## Sr-Pd-Sn compound Sr2PdSn (#38)
r2SCAN meta-GGA results
imaginary part of the interband dielectric function at 3 eV: 7.0
imaginary part of the interband dielectric function at 5 eV: 4.8

## TlSr2MnO5 (thallium strontium manganese oxide) (#123)
r2SCAN+U results
per-atom electron population of the occupied O(2p) states: 5.1
band center ε_2p − E_VBM of occupied O states: -2.32 eV